First-principles data

We ran HISS on S on O's site in HfZrO4 (space group Pc) (on the O site with 2 Hf + 1 Zr neighbours at a mean 2.11 Å, net spin 1 μB at charge +1 and 0 μB at charge 0) (remark: one charge is never the lowest (negative U); such values missed their lab check) and found that its vertical emission energy for radiative capture of an electron by the defect in charge state +1 is 3.39 eV and its vertical electron photoionization energy of the defect in charge state 0 is 5.47 eV. When S on O's site next to interstitial H in α-quartz SiO2 (space group P3221) (net spin 1 μB at charge 0 and 0 μB at charge -1, in a metastable form at charge 0) is calculated with HISS (remark: one charge is never the lowest (negative U); such values missed their lab check), the vertical emission energy for radiative capture of an electron by the defect in charge state 0 is 2.78 eV, the vertical electron photoionization energy of the defect in charge state -1 is 5.59 eV, the photon energy of vertical emission on hole capture at charge -1, if radiative is 3.38 eV and the vertical hole photoionization energy of the defect in charge state 0 is 6.19 eV. We ran HISS on the P-C pair ($\mathrm{P_{C}}$–$\mathrm{C_{i}}$) in 4H-SiC (C(h) site, total magnetization 1 μ_B (q = 0) and 0 μ_B (q = -1)) (remark: such values missed their lab check) and found that its vertical emission energy for radiative capture of an electron by the defect in charge state 0 is 0.55 eV, its vertical electron photoionization energy of the defect in charge state -1 is 1.51 eV, its photon energy of vertical emission on hole capture at charge -1, if radiative is 2.17 eV and its vertical hole photoionization energy of the defect in charge state 0 is 3.13 eV. We ran DFT-r2SCAN on the Sr-vacancy pair ($\mathrm{Sr_{Hf}}$–$\mathrm{Va_{O}}$) in monoclinic HfO$_{2}$ (space group P2$_{1}$/c) (O site in a shell of 3 Hf, mean radius 2.08 Å, charge states +2 and +1 with net moments of 0 μB and 1 μB respectively, the +1 state being metastable) (remark: one charge is never the lowest (negative U); the host also self-traps holes; such energies were too low in their lab check) and found that its photon energy of vertical emission on hole capture at charge +1, if radiative is 1.82 eV and its vertical hole photoionization energy of the defect in charge state +2 is 4.12 eV. We ran DD-r²SCAN on W on Al's site in α-Al2O3 (space group R-3c) (net spin 2 μB at charge +1 and 3 μB at charge 0) (remark: a lower state was found; such values missed their lab check) and found that its vertical emission energy for radiative capture of an electron by the defect in charge state +1 is 3.81 eV, its vertical electron photoionization energy of the defect in charge state 0 is 6.13 eV, its photon energy of vertical emission on hole capture at charge 0, if radiative is 4.02 eV and its vertical hole photoionization energy of the defect in charge state +1 is 6.34 eV.